{"formula": "MnNiS4", "case": "As_S (next to 1 Mn and 2 Ni) in a sheet, 1 in 24", "xc": "r²SCAN", "remark": "doubtful: the moment doesn't fit the electron count, so bands are partly filled on this k-mesh", "net spin magnetic moment per cell [μB]": 17.32, "largest atomic spin magnetic moment [μB]": 3.089}
{"formula": "Zn7SeTe6", "sg": "R3m, rhombohedral", "case": "neutral V_Te (site 1 of 6), 42-atom cell", "xc": "PBEsol", "calculated largest energy gap near the Fermi level [eV]": 0.724, "calculated gap between the highest occupied and lowest unoccupied levels [eV]": 0.724}